DFT results

formula  space group  case  theory  result
InZnMn₄C₂  P6̄m2  -  r2SCAN meta-GGA  net spin moment 0.00 μB per atom
SnMg  Amm2  -  r2SCAN meta-GGA  σ_abs/V for a small spherical nanoparticle in water at λ = 400–700 nm 9.2 μm²/μm³; σ_abs/V for a small spherical nanoparticle in water at λ = 700–1350 nm 1.7 μm²/μm³
Ga₃InCa₃  C2/m  -  r2SCAN meta-GGA  ⟨q_Bader⟩(Ca) 1.35 e; ⟨q_Bader⟩(In) -0.57 e; ⟨q_Bader⟩(Ga) -1.16 e
AgPt₂Pd₄  R3̄m  -  r2SCAN meta-GGA  distance between nearest palladium atoms 2.75 Å; distance between nearest silver atoms 2.77 Å; distance between nearest platinum atoms 2.77 Å
In₂LaCa₃  Pmc2₁  -  r2SCAN meta-GGA  nearest-neighbour bond length d(Ca–In) 3.21 Å; nearest-neighbour bond length d(La–In) 3.38 Å
InScO₃  P6₃/mmc  -  r2SCAN meta-GGA  Pugh's ratio B/G 2.63; longitudinal wave velocity 6.92 km s⁻¹; transverse acoustic velocity 3.47 km s⁻¹; mean sound speed 3.90 km s⁻¹; Debye temperature θD 496 K; minimum lattice thermal conductivity κ_min 1.4 W/m-K
HgCuK₂F₆  I4/m  -  r²SCAN+U  heat of formation -2.29 eV per atom
C₁₄H₈N₂O₉Ru₃  P1̄  -  r²SCAN+rVV10  electron occupation of the 2p subshell per carbon atom 2.4; mean energy of the filled carbon 2p states measured from the valence band edge -5.88 eV; electron occupation of the 2p subshell per oxygen atom 4.4; mean energy of the filled oxygen 2p states measured from the valence band edge -6.52 eV
antiperovskite CuNi₃N  -  -  r2SCAN meta-GGA  Curie temp. 127 K; T_ord (mean field) 141 K; paramagnetic Curie–Weiss temperature 141 K; magnon energy bandwidth 279 meV
RhCa₂B₁₀  Pbam  -  r2SCAN meta-GGA  electron occupation of the 4d subshell per rhodium atom 8.1; occupied Rh 4d band center relative to the Fermi level -2.68 eV; electron occupation of the 2p subshell per boron atom 2.6; occupied B 2p band center relative to the Fermi level -4.13 eV
C₈H₈N₁₈O₈  P1̄  -  r²SCAN+rVV10  elastic stiffness constant C11 48.0 GPa; elastic stiffness constant C12 17.9 GPa; elastic stiffness constant C13 9.1 GPa; elastic stiffness constant C22 25.6 GPa; elastic stiffness constant C23 19.8 GPa; elastic stiffness constant C33 31.8 GPa
Mg₂SiO₄  I4̄2d  -  r2SCAN meta-GGA  elastic stiffness constant C11 122 GPa; elastic stiffness constant C12 82.7 GPa; elastic stiffness constant C13 24.3 GPa; elastic stiffness constant C33 73.4 GPa; elastic stiffness constant C44 60.8 GPa; elastic stiffness constant C66 37.9 GPa
C₂₀H₁₂N₂O₂  P1̄  -  r²SCAN+rVV10  elastic stiffness constant C24 0.0 GPa; elastic stiffness constant C25 0.5 GPa; elastic stiffness constant C26 15.0 GPa; elastic stiffness constant C34 6.4 GPa; elastic stiffness constant C35 -8.3 GPa; elastic stiffness constant C36 -3.8 GPa
double perovskite OsInCa₂O₆  -  -  r²SCAN shifted to the HSE06 gap  long-wavelength refractive index 2.17; electronic dielectric constant 4.71; refractive index n (λ = 589 nm) 2.28; zero-frequency electronic birefringence Δn(0) 0.051; refractive-index anisotropy at 589 nm 0.086; direct absorption onset at α = 1 μm⁻¹ 2.69 eV
CoHf₄P  P4/mcc  -  r2SCAN meta-GGA  N(EF) 0.86 per eV per atom
AlFe₂B₂ MAB phase  -  -  r2SCAN meta-GGA  mean atoms-in-molecules (AIM) basin volume for Fe 11.5 Å^3; mean atoms-in-molecules (AIM) basin volume for Al 6.0 Å^3; mean atoms-in-molecules (AIM) basin volume for B 8.2 Å^3
CdK₂Sb₂  C2/m  -  r²SCAN+rVV10  heat of formation -0.49 eV per atom
UKCsS₃  C2/c  -  r²SCAN+rVV10  net magnetization 0.12 T
Gd₂CI₂  P3̄m1  -  r²SCAN+rVV10  formation energy relative to the convex hull 52 meV atom⁻¹; atomisation energy per atom 4.97 eV per atom; mass density 6.96 g cm⁻³; formation energy with SOC -1.118 eV per atom
Sr2CrOsO6  R-3  -  r²SCAN+U  strontium electric field gradient (Vzz) 1.37 ×10²¹ V/m²; EFG asymmetry parameter η at the Sr site 0.00; magnitude of the Sr quadrupole coupling constant 10.1 MHz; max. NQR freq. (Sr) 1.68 MHz; chromium electric field gradient (Vzz) 0.099 ×10²¹ V/m²; EFG asymmetry parameter η at the Cr site 0.00
Zn₄NiSc₅  P4/mmm  -  r2SCAN meta-GGA  color coordinate L* 72; a* value 1; b* 0.00; CIE 1976 a,b chroma 1
La4GaSbN  Cmcm  -  r²SCAN+rVV10  spectral reflectance R(λ) at 450 nm 37 %; spectral reflectance R(λ) at 550 nm 40 %; spectral reflectance R(λ) at 633 nm 42 %; spectral reflectance R(λ) at 650 nm 43 %
CuKRb₄Sb₂  R3̄m  Sb-121 Mossbauer data  r²SCAN+rVV10  Sb isomer shift relative to InSb 1.09 mm/s; e²qQ for Sb -0.05 mm/s; antimony electric field gradient (Vzz) 0.104 ×10²¹ V/m²; EFG asymmetry parameter η at the Sb site 0.00
Y2AsSe  P4/mmm  -  r2SCAN meta-GGA  nearest-neighbour bond length d(Y–As) 2.89 Å; nearest-neighbour bond length d(Y–Se) 2.89 Å
PuNaAs₂O₇  P1  -  r²SCAN shifted to the HSE06 gap  principal refractive index at 589 nm (axis inclined 40° to c) 1.75; principal refractive index at 589 nm (46° from a) 1.78; refractive index n at 31° from [010] (λ = 589 nm) 2.05
PdNiLa  P6̄m2  -  r2SCAN meta-GGA  N_5d(EF) of La in states/(eV·La atom) 0.66; N_4f(EF) of La in states/(eV·La atom) 0.055; N_3d(EF) of Ni in states/(eV·Ni atom) 1.27; N_4d(EF) of Pd in states/(eV·Pd atom) 0.48
RuTlF₅  C2/c  -  r2SCAN meta-GGA  net spin moment 0.00 μB per atom
Ga₂Au₃Te₄  C2/c  -  r²SCAN+rVV10  nearest-neighbour bond length d(Au–Ga) 2.45 Å; nearest-neighbour bond length d(Au–Te) 2.65 Å
Zn₆Zr₂Y  P6/mmm  -  r2SCAN meta-GGA  imaginary part of the dielectric constant due to interband transitions at 3 eV 8.4; imaginary part of the dielectric constant due to interband transitions at 5 eV 10
NpSc₂BiO₈  Cmmm  -  r²SCAN shifted to the HSE06 gap  refractive index na at 589 nm 2.26; refractive index at 589 nm for light polarized along b 0.00; real part of the refractive index for E ∥ c at 589 nm 2.86
Cu₃YPb₂Sr₂O₈  Pmna  -  r2SCAN meta-GGA  AFM–PM transition temperature TN 229 K; T_ord (mean field) 390 K; paramagnetic Curie–Weiss temperature -330 K; magnon energy bandwidth 452 meV; fastest spin-wave speed 140 km s⁻¹; minimum spin-wave velocity 3.9 km s⁻¹
URhKSe₃  Cmcm  -  r²SCAN+rVV10  D(EF) with spin-orbit interaction 0.42 per eV per atom